MACE-MPA-0 (machine-learned potential) run on CoMn₂O₃ [Immm, #71], biaxially strained by -1.6% in the (001) plane finished: volume per atom = 11.0 Å3/atom
PBEsol run on TiSi₂C₂Sn [P3m1, #156], under 2 GPa finished: volume per atom = 13.9 Å3/atom